CH3I adsorbed on N/Ti-terminated TiN(100) was studied in detailed balance with unit sticking on r2SCAN+rVV10//rev-vdW-DF2 (remark: the same calculation in rev-vdW-DF2 missed its lab check on binding energies), where its log10 of the desorption rate constant in s⁻¹ (200 °C) equals 9.0, its log10 of the desorption rate constant in s⁻¹ (300 °C) equals 10.0 and its log10 of the desorption rate constant in s⁻¹ (400 °C) equals 10.6. Within rev-vdW-DF2, SiBr2Cl2 adsorbate on NbSi2(10-12), Si-terminated is found to have a Cl-Si bond length within the adsorbate of 2.04 Å and a Si-Br bond length within the adsorbate of 2.21 Å. A Zn atom (bonded to 4 O; to 5 O without the defect; 3.29 Å from the defect) at an O vacancy (charge +2; the missing O was bonded to 1 Ga and 3 Zn; nearest metals Ga at 2.1 Å, Zn at 2.4 Å, Zn at 2.4 Å, Zn at 2.6 Å and Zn at 2.9 Å) in a-In–Ga–Zn–O with cation ratio In:Ga:Zn = 1:3:6 was studied in r2SCAN (remark: such values missed their lab check; a learned potential made the glass; includes a lasting rearrangement of the glass), where its quadrupole coupling C_Q of ⁶⁷Zn equals 5.5 MHz and its field-gradient asymmetry η equals 0.68. dissociative electron attachment to gas-phase NiBr(NH2) producing NiBr⁻ and NH2 was studied in B2GP-PLYP-D3(BJ)//ωB97X-D3(BJ) (remark: not checked against measurements; a ground state's spin is unsure; an electronic state is unsure), where its thermochemical threshold energy at 0 K equals 1.87 eV. Within r2SCAN ΔSCF on r2SCAN+rVV10 geometries, an N atom (bonded to 2 C and Sn) of intact adsorbed Sn(NMe2)4 on a-InGaZnO4 with OH coverage of 6.9 nm⁻² (adsorbed at a surface density of 0.86 × 10¹⁴ per cm²) (remark: its lab check passed, but had no case like this; one small patch, and a learned potential made the glass; the surface is metastable, as it has a lower form; at best metastable, as a reacted form is lower) is found to have a core-level N 1s binding energy (from the vacuum level of the adsorbate-free surface, calibrated to one measured line) of 403.05 eV. The band of the symmetric N-H stretch of NH2 bonded to Si (one mode per cell) at the reacting site before the step N-MoF5* + NH3 → N-MoF4(NH2)* + HF (earlier: MoF6 binds at N-H and loses F as HF; one surface proton had also moved) on β-Si3N4(0001) with 6.0 NH2 and 6.0 NH per nm² (1.5 nm² cell) was studied in PBEsol (remark: such values missed their lab check in r2SCAN+rVV10), where its harmonic wavenumber equals 3407 cm-1. Within binary-encounter-Bethe (BEB) theory on Hartree-Fock orbitals with an ωB97M-V threshold, gaseous BMe2(NMe2) (name: (dimethylamino)dimethylborane) (remark: not checked against measurements) is found to have a total electron-impact ionization cross section at 10 eV of 0.154 Å², a total electron-impact ionization cross section at 12 eV of 0.493 Å², a total electron-impact ionization cross section at 15 eV of 1.54 Å², a total electron-impact ionization cross section at 20 eV of 4.92 Å², a total electron-impact ionization cross section at 30 eV of 10.0 Å² and a total electron-impact ionization cross section at 50 eV of 14.4 Å². La-substituted GaN in the zinc blende structure, with a La cation site fraction of 16.7% (relaxed lattice parameters and positions (zero stress), one Ga40La8N48 SQS, no configurational averaging) was studied in HSE06 on r2SCAN+rVV10 geometries (remark: this method missed its lab check), where its calculated band gap (counting any defect levels) equals 2.55 eV.